Simulation summary

## a-InGaO (In:Ga = 1:2), Ga atom (neighbours O at 1.91, 1.93, 1.94, 2.03, 2.09 and 2.20 Å; nearest metal Ga at 2.78 Å; 3.76 Å from the defect) at an O vacancy (charge +2; the missing O was bonded to 3 Ga; nearest metals Ga at 1.9 Å, Ga at 2.2 Å, Ga at 2.6 Å, In at 2.8 Å and Ga at 3.1 Å)
r²SCAN results
remark: not checked against measurements; a learned potential made the glass; includes a lasting rearrangement of the glass; without the cell's charged background, about 0.2 eV higher per unit of positive charge; with the core hole its sign may differ
initial-state ΔBE(Ga 1s) vs. the Ga mean in the defect-free film: -0.11 eV
initial-state Ga 1s core-level binding energy shift relative to the same atom in the defect-free structure: -0.39 eV

## amorphous In-Ga-Zn oxide (In:Ga:Zn = 2:3:1), Ga atom (with a share of the trapped electrons; neighbours O at 1.83, 1.90 and 1.90 Å; nearest metal In at 2.59 Å; 2.18 Å from the defect) at an O vacancy (charge 0; the missing O was bonded to 2 In, 1 Ga and 1 Zn; nearest metals In at 1.9 Å, Ga at 2.2 Å, Zn at 2.4 Å, In at 2.8 Å and Ga at 3.5 Å)
r²SCAN results
remark: not checked against measurements; a learned potential made the glass; with the core hole its sign may differ
initial-state ΔBE(Ga 1s) vs. the Ga mean in the defect-free film: -0.42 eV
initial-state Ga 1s core-level binding energy shift relative to the same atom in the defect-free structure: 0.09 eV

## amorphous In-Ga-Zn oxide (In:Ga:Zn = 3:1:2), Ga atom (bonded to 4 O; 3.89 Å from the defect) at an O vacancy holding two H (charge +2; as one H on metal and a hydroxyl; the missing O was bonded to 4 In; nearest metals In at 2.1 Å, In at 2.3 Å, In at 2.3 Å, In at 2.6 Å and Ga at 3.5 Å)
r²SCAN results
remark: not checked against measurements; a learned potential made the glass; without the cell's charged background, about 0.2 eV higher per unit of positive charge; with the core hole its sign may differ
initial-state ΔBE(Ga 1s) vs. the Ga mean in the defect-free film: -0.27 eV
initial-state Ga 1s core-level binding energy shift relative to the same atom in the defect-free structure: -0.07 eV

## amorphous In-Ga oxide (In:Ga = 1:5), Ga atom (bonded to 5 O; 2.54 Å from the defect) at interstitial H (charge +1; as a hydroxyl; nearest metals Ga at 2.4 Å, Ga at 2.5 Å, Ga at 2.6 Å, Ga at 2.8 Å and Ga at 3.1 Å)
r²SCAN results
remark: not checked against measurements; a learned potential made the glass; includes a lasting rearrangement of the glass; without the cell's charged background, about 0.2 eV higher per unit of positive charge; with the core hole its sign may differ
initial-state ΔBE(Ga 1s) vs. the Ga mean in the defect-free film: -0.02 eV
initial-state Ga 1s core-level binding energy shift relative to the same atom in the defect-free structure: -0.05 eV

## a-GaZnO (Ga:Zn = 5:1), Ga atom (bonded to 4 O; 3.31 Å from the defect) at an O vacancy with one H 2.9 Å away (charge -1; as H on metal; the missing O was bonded to 3 Ga; the metals nearest to the vacant site are Ga at 1.6 Å, Ga at 1.6 Å, Ga at 2.1 Å, Ga at 3.4 Å and Ga at 3.4 Å)
r²SCAN results
remark: not checked against measurements; a learned potential made the glass; metals trap two of the electrons; without the cell's charged background, about 0.2 eV higher per unit of positive charge; with the core hole its sign may differ
initial-state ΔBE(Ga 1s) vs. the Ga mean in the defect-free film: -0.21 eV
initial-state Ga 1s core-level binding energy shift relative to the same atom in the defect-free structure: 0.06 eV

## amorphous 1:3:6 indium-gallium-zinc oxide, Ga atom (bonded to 4 O; 3.12 Å from the defect) at interstitial H (charge -1; as H on metal; nearest metals Zn at 1.6 Å, In at 2.2 Å, Zn at 2.6 Å, Ga at 2.7 Å and Ga at 3.1 Å)
r²SCAN results
remark: not checked against measurements; a learned potential made the glass; usually not the lowest form at this charge; includes a lasting rearrangement of the glass; without the cell's charged background, about 0.2 eV higher per unit of positive charge; with the core hole its sign may differ
initial-state ΔBE(Ga 1s) vs. the Ga mean in the defect-free film: 0.29 eV
initial-state Ga 1s core-level binding energy shift relative to the same atom in the defect-free structure: 0.01 eV

## amorphous In-Ga-Zn oxide (In:Ga:Zn = 3:2:1), Ga atom (bonded to 4 O; 3.98 Å from the defect) at an O vacancy holding one H (charge +1; as H on metal; the missing O was bonded to 1 In, 2 Ga and 1 Zn; nearest metals Ga at 1.9 Å, In at 2.4 Å, Zn at 2.5 Å, Ga at 2.6 Å and Ga at 3.5 Å)
r²SCAN results
remark: not checked against measurements; a learned potential made the glass; without the cell's charged background, about 0.2 eV higher per unit of positive charge; with the core hole its sign may differ
initial-state ΔBE(Ga 1s) vs. the Ga mean in the defect-free film: -0.01 eV
initial-state Ga 1s core-level binding energy shift relative to the same atom in the defect-free structure: 0.01 eV

## a-GaZnO (Ga:Zn = 1:1), Ga atom (bonded to 4 O; 3.07 Å from the defect) at interstitial H (charge -1; as a hydroxyl; nearest metals Zn at 2.2 Å, Zn at 2.4 Å, Ga at 2.5 Å, Ga at 3.0 Å and Ga at 3.0 Å)
r²SCAN results
remark: not checked against measurements; a learned potential made the glass; metals trap two of the electrons; includes a lasting rearrangement of the glass; without the cell's charged background, about 0.2 eV higher per unit of positive charge; with the core hole its sign may differ
initial-state ΔBE(Ga 1s) vs. the Ga mean in the defect-free film: 0.05 eV
initial-state Ga 1s core-level binding energy shift relative to the same atom in the defect-free structure: -0.02 eV

## amorphous Ga₂O₃, Ga atom (bonded to 4 O; 3.47 Å from the defect) at interstitial H (charge -1; as H on metal; nearest metals Ga at 1.6 Å, Ga at 1.9 Å, Ga at 2.9 Å, Ga at 3.0 Å and Ga at 3.4 Å)
r²SCAN results
remark: not checked against measurements; a learned potential made the glass; usually not the lowest form at this charge; includes a lasting rearrangement of the glass; without the cell's charged background, about 0.2 eV higher per unit of positive charge; with the core hole its sign may differ
initial-state ΔBE(Ga 1s) vs. the Ga mean in the defect-free film: 0.08 eV
initial-state Ga 1s core-level binding energy shift relative to the same atom in the defect-free structure: -0.14 eV

## a-InGaO (In:Ga = 1:1), Ga atom (bonded to 4 O; 3.64 Å from the defect) at an O vacancy holding one H (charge +1; as H on metal; the missing O was bonded to 2 In and 1 Ga; nearest metals Ga at 1.7 Å, In at 2.2 Å, In at 2.3 Å, In at 3.6 Å and In at 3.7 Å)
r²SCAN results
remark: not checked against measurements; a learned potential made the glass; without the cell's charged background, about 0.2 eV higher per unit of positive charge; with the core hole its sign may differ
initial-state ΔBE(Ga 1s) vs. the Ga mean in the defect-free film: -0.09 eV
initial-state Ga 1s core-level binding energy shift relative to the same atom in the defect-free structure: -0.01 eV

## a-InGaO (In:Ga = 3:1), Ga atom (bonded to 4 O; 3.98 Å from the defect) at an O vacancy with one H 3.7 Å away (charge -1; as H on metal; the missing O was bonded to 2 In and 1 Ga; the metals nearest to the vacant site are In at 2.0 Å, In at 2.0 Å, In at 3.4 Å, In at 3.4 Å and In at 3.5 Å)
r²SCAN results
remark: not checked against measurements; a learned potential made the glass; metals trap two of the electrons, and in HSE06 such forms are almost never as stable as charge +1; without the cell's charged background, about 0.2 eV higher per unit of positive charge; with the core hole its sign may differ
initial-state ΔBE(Ga 1s) vs. the Ga mean in the defect-free film: -0.05 eV
initial-state Ga 1s core-level binding energy shift relative to the same atom in the defect-free structure: -0.08 eV

## amorphous 1:4:1 indium-gallium-zinc oxide, Ga atom (bonded to 4 O; to 5 O without the defect; 2.27 Å from the defect) at an O vacancy (charge 0; the missing O was bonded to 3 Ga; nearest metals Ga at 2.2 Å, Ga at 2.3 Å, Ga at 2.3 Å, Zn at 2.8 Å and Ga at 3.1 Å)
r²SCAN results
remark: not checked against measurements; a learned potential made the glass; includes a lasting rearrangement of the glass; with the core hole its sign may differ
initial-state ΔBE(Ga 1s) vs. the Ga mean in the defect-free film: 0.00 eV
initial-state Ga 1s core-level binding energy shift relative to the same atom in the defect-free structure: 0.04 eV

## a-GaZnO (Ga:Zn = 2:1), Ga atom (bonded to 4 O; 3.29 Å from the defect) at an O vacancy holding two H (charge +2; as one H on metal and a hydroxyl; the missing O was bonded to 2 Ga and 2 Zn; nearest metals Ga at 1.9 Å, Zn at 1.9 Å, Ga at 2.4 Å, Zn at 2.5 Å and Zn at 3.3 Å)
r²SCAN results
remark: not checked against measurements; a learned potential made the glass; without the cell's charged background, about 0.2 eV higher per unit of positive charge; with the core hole its sign may differ
initial-state ΔBE(Ga 1s) vs. the Ga mean in the defect-free film: 0.04 eV
initial-state Ga 1s core-level binding energy shift relative to the same atom in the defect-free structure: -0.19 eV

## amorphous 2:1:2 indium-gallium-zinc oxide, Ga atom (bonded to 5 O; 3.85 Å from the defect) at an O vacancy holding one H (charge +1; as H on metal; the missing O was bonded to 1 Ga and 3 Zn; nearest metals Zn at 2.0 Å, Zn at 2.2 Å, Ga at 2.3 Å, Zn at 2.7 Å and Zn at 3.3 Å)
r²SCAN results
remark: not checked against measurements; a learned potential made the glass; without the cell's charged background, about 0.2 eV higher per unit of positive charge; with the core hole its sign may differ
initial-state ΔBE(Ga 1s) vs. the Ga mean in the defect-free film: -0.13 eV
initial-state Ga 1s core-level binding energy shift relative to the same atom in the defect-free structure: 0.05 eV

## amorphous In-Ga-Zn oxide (In:Ga:Zn = 4:1:1), Ga atom (neighbours O at 1.83, 1.89 and 1.91 Å; H at 1.60 Å; nearest metal Zn at 2.84 Å; 1.6 Å from the defect) at interstitial H (charge -1; as H on metal; nearest metals Ga at 1.6 Å, Zn at 1.8 Å, In at 2.5 Å, Zn at 2.7 Å and Ga at 3.1 Å)
r²SCAN results
remark: not checked against measurements; a learned potential made the glass; usually not the lowest form at this charge; includes a lasting rearrangement of the glass; without the cell's charged background, about 0.2 eV higher per unit of positive charge; with the core hole its sign may differ
initial-state ΔBE(Ga 1s) vs. the Ga mean in the defect-free film: 0.19 eV
initial-state Ga 1s core-level binding energy shift relative to the same atom in the defect-free structure: 0.08 eV

## amorphous Ga-Zn oxide (Ga:Zn = 1:5), Ga atom (bonded to 4 O; 3.45 Å from the defect) at interstitial H (charge -1; as a hydroxyl; nearest metals Zn at 2.2 Å, Zn at 2.3 Å, Zn at 2.3 Å, Zn at 2.4 Å and Zn at 2.5 Å)
r²SCAN results
remark: not checked against measurements; a learned potential made the glass; it may ionize in a larger cell; metals trap two of the electrons, and in HSE06 such forms are almost never as stable as charge +1; without the cell's charged background, about 0.2 eV higher per unit of positive charge; with the core hole its sign may differ
initial-state ΔBE(Ga 1s) vs. the Ga mean in the defect-free film: -0.23 eV
initial-state Ga 1s core-level binding energy shift relative to the same atom in the defect-free structure: -0.12 eV